DFT results

We ran ωB97M-V//ωB97X-D3(BJ) on the gas-phase dissociative ionization e⁻ + tBuCHO → (CH3)3CCO⁺ + H + 2 e⁻ (parent molecule: 2,2-dimethylpropanal) and found that its 0 K thermochemical threshold energy is 10.17 eV.

When off-center Cl on Nb's site in Nb [Im-3m, #229] is calculated with LAK + defect scattering theory, the specific residual resistivity (dilute limit) is 6.58 μΩ cm per at.%.

When the initial uptake of bis(cyclopentadienyl)ruthenium after the inhibitor pyridine (100 Pa; a layer with a one-molecule gap in each cell wherever it stays) on bare TiN(100) versus amorphous Si3N4 with 4.3 NH2 and 4.3 NH per nm² (precursor at 10 Pa) is calculated with transition-state theory on rev-vdW-DF2//r²SCAN+rVV10 (no better than guessing on published processes) (remark: this method missed its lab check on sticking probabilities; first steps on ideal surfaces, not a film's selectivity; one patch of a glass that a learned potential made; the limits are for a further step that takes 1 s or no time; the slab has a lower form; this approach missed its lab check on selectivity; uptake on TiN(100) is rough), the lower bound of log10 of the TiN(100)-to-Si3N4 uptake-rate ratio at 150 °C is -9.9, the lower bound of log10 of the TiN(100)-to-Si3N4 uptake-rate ratio at 250 °C is -10.3, the lower bound of log10 of the TiN(100)-to-Si3N4 uptake-rate ratio at 350 °C is -9.0, the upper bound of the log10 uptake-rate ratio of TiN(100) to Si3N4 at 150 °C is 0.9, the upper bound of the log10 uptake-rate ratio of TiN(100) to Si3N4 at 250 °C is 0.9 and the upper bound of the log10 uptake-rate ratio of TiN(100) to Si3N4 at 350 °C is 0.9.

When an F atom (bonded to C; one of 6 alike) of intact adsorbed hexafluoroacetylacetone (enol) on (100)-oriented Si0.5Ge0.5 with a bare surface (tilted dimers, p(2×2) superstructure) (adsorbate coverage of 0.82 per nm²) is calculated with r²SCAN ΔSCF on r²SCAN+rVV10 geometries (remark: not checked against measurements; one random arrangement of the alloy), the F 1s core-level shift vs. C-bonded F lying 1.34 Å from its non-hydrogen neighbour in gaseous Hhfac is -1.49 eV, the initial-state part of the F 1s shift (relative to F bonded to C in gaseous Hhfac, 1.34 Å from its heavy neighbour) is -0.30 eV and the final-state (screening) part of the F 1s shift (relative to F bonded to C in gaseous Hhfac, 1.34 Å from its heavy neighbour) is -1.19 eV.